Within HSE06, MoAsP in No. 29 (+2% biaxial strain parallel to (001)) is found to have a DOS within ~0.4 eV of E<sub>F</sub> of 0.150 states/eV per atom, an E(ε) − E(0) of 13.98 meV atom⁻¹ and an average in-plane stress (tensile positive) of 6.945 GPa.